DFT results

r2SCAN meta-GGA gives an O atom (bonded to 1 In, 1 Ga and 2 Zn; 3.58 Å from the defect) at an O vacancy holding one H (charge +1; as H on metal; the missing O was bonded to 2 In and 2 Zn; nearest metals Zn at 1.9 Å, In at 2.0 Å, In at 2.2 Å, Zn at 2.4 Å and Zn at 3.0 Å) in amorphous In-Ga-Zn oxide (In:Ga:Zn = 5:1:6) (remark: not checked against measurements; a learned potential made the glass; without the cell's charged background, about 0.2 eV higher per unit of positive charge; with the core hole its sign may differ) an initial-state contribution to the O 1s binding energy shift from the average over O atoms in the defect-free film of 0.10 eV and an initial-state oxygen 1s core-electron binding energy minus that of the same atom without the defect of -0.04 eV.
r2SCAN meta-GGA gives an O atom (bonded to 1 Ga and 2 Zn; 3.97 Å from the defect) at interstitial H (charge -1; as a hydroxyl; nearest metals Ga at 2.4 Å, Zn at 2.7 Å, In at 2.7 Å, In at 2.9 Å and Ga at 2.9 Å) in a-InGaZnO4 at a low density of 4.75 g/cm³ (remark: not checked against measurements; a learned potential made the glass; it may ionize in a larger cell; metals trap two of the electrons, and in HSE06 such forms are almost never as stable as charge +1; without the cell's charged background, about 0.2 eV higher per unit of positive charge; with the core hole its sign may differ) an initial-state contribution to the O 1s binding energy shift from the average over O atoms in the defect-free film of -0.25 eV and an initial-state oxygen 1s core-electron binding energy minus that of the same atom without the defect of -0.08 eV.
r2SCAN meta-GGA predicts that an O atom (bonded to 1 In, 1 Ga and 1 Zn; 2.78 Å from the defect) at an O vacancy (charge 0; the missing O was bonded to 1 Ga and 3 Zn; nearest metals Zn at 1.4 Å, Ga at 1.6 Å, Zn at 2.0 Å, Zn at 2.0 Å and Ga at 3.1 Å) in amorphous In-Ga-Zn oxide (In:Ga:Zn = 1:3:2) (remark: not checked against measurements; a learned potential made the glass; with the core hole its sign may differ) has an initial-state contribution to the O 1s binding energy shift from the average over O atoms in the defect-free film of -0.77 eV and an initial-state oxygen 1s core-electron binding energy minus that of the same atom without the defect of -0.14 eV.
r2SCAN meta-GGA predicts that an O atom (bonded to 3 In; 2.70 Å from the defect) at interstitial H (charge -1; as H on metal; nearest metals In at 1.8 Å, In at 2.2 Å, In at 2.8 Å, In at 3.4 Å and In at 3.5 Å) in glassy In2O3 (remark: not checked against measurements; a learned potential made the glass; usually not the lowest form at this charge; without the cell's charged background, about 0.2 eV higher per unit of positive charge; with the core hole its sign may differ) has an initial-state contribution to the O 1s binding energy shift from the average over O atoms in the defect-free film of -0.07 eV and an initial-state oxygen 1s core-electron binding energy minus that of the same atom without the defect of -0.07 eV.
r2SCAN meta-GGA gives an O atom (bonded to 2 In and 1 Ga; 3.54 Å from the defect) at an O vacancy (charge 0; the missing O was bonded to 1 In and 2 Ga; nearest metals Ga at 2.0 Å, In at 2.0 Å, Ga at 2.7 Å, Ga at 3.2 Å and In at 3.5 Å) in amorphous In-Ga oxide (In:Ga = 3:1) (remark: not checked against measurements; a learned potential made the glass; with the core hole its sign may differ) an initial-state contribution to the O 1s binding energy shift from the average over O atoms in the defect-free film of 0.36 eV and an initial-state oxygen 1s core-electron binding energy minus that of the same atom without the defect of -0.14 eV.
r2SCAN meta-GGA predicts that an O atom (bonded to 1 In and 3 Zn; 3.40 Å from the defect) at an O vacancy (charge +2; the missing O was bonded to 2 In, 1 Ga and 1 Zn; nearest metals In at 2.0 Å, Zn at 2.2 Å, Ga at 2.3 Å, In at 2.7 Å and Zn at 3.3 Å) in amorphous indium gallium zinc oxide with an atomic ratio of In:Ga:Zn = 1:3:6 (remark: not checked against measurements; a learned potential made the glass; includes a lasting rearrangement of the glass; without the cell's charged background, about 0.2 eV higher per unit of positive charge; with the core hole its sign may differ) has an initial-state contribution to the O 1s binding energy shift from the average over O atoms in the defect-free film of 0.19 eV and an initial-state oxygen 1s core-electron binding energy minus that of the same atom without the defect of 0.38 eV.
r2SCAN meta-GGA gives an O atom (of a hydroxyl; neighbours Ga at 1.90 Å (which has 5 O), Ga at 2.00 Å (6 O); H at 0.963 Å; 0.96 Å from the defect) at interstitial H (charge -1; as a hydroxyl; nearest metals Ga at 2.4 Å, Ga at 2.4 Å, Ga at 2.5 Å, In at 2.7 Å and In at 2.9 Å) in amorphous indium gallium zinc oxide with an atomic ratio of In:Ga:Zn = 1:4:1 (remark: not checked against measurements; a learned potential made the glass; metals trap two of the electrons, and in HSE06 such forms are almost never as stable as charge +1; includes a lasting rearrangement of the glass; without the cell's charged background, about 0.2 eV higher per unit of positive charge; with the core hole its sign may differ) an initial-state contribution to the O 1s binding energy shift from the average over O atoms in the defect-free film of 0.45 eV and an initial-state oxygen 1s core-electron binding energy minus that of the same atom without the defect of 0.47 eV.
r2SCAN meta-GGA predicts that an O atom (bonded to 1 Ga and 3 Zn; 3.50 Å from the defect) at an O vacancy (charge +2; the missing O was bonded to 1 Ga and 3 Zn; nearest metals Zn at 2.0 Å, Zn at 2.3 Å, Zn at 2.5 Å, Ga at 3.2 Å and Ga at 3.2 Å) in amorphous GaZnO_x (Ga/Zn = 1/1) (remark: not checked against measurements; a learned potential made the glass; includes a lasting rearrangement of the glass; without the cell's charged background, about 0.2 eV higher per unit of positive charge; with the core hole its sign may differ) has an initial-state contribution to the O 1s binding energy shift from the average over O atoms in the defect-free film of 0.88 eV and an initial-state oxygen 1s core-electron binding energy minus that of the same atom without the defect of 0.42 eV.
r2SCAN meta-GGA predicts that an O atom (bonded to 4 Zn; 3.28 Å from the defect) at an O vacancy holding two H (charge +2; as one H on metal and a hydroxyl; the missing O was bonded to 1 Ga and 2 Zn; nearest metals Ga at 1.8 Å, Zn at 1.9 Å, Zn at 2.9 Å, Ga at 3.3 Å and Zn at 3.4 Å) in amorphous indium gallium zinc oxide with an atomic ratio of In:Ga:Zn = 1:1:4 (remark: not checked against measurements; a learned potential made the glass; without the cell's charged background, about 0.2 eV higher per unit of positive charge; with the core hole its sign may differ) has an initial-state contribution to the O 1s binding energy shift from the average over O atoms in the defect-free film of 0.10 eV and an initial-state oxygen 1s core-electron binding energy minus that of the same atom without the defect of 0.10 eV.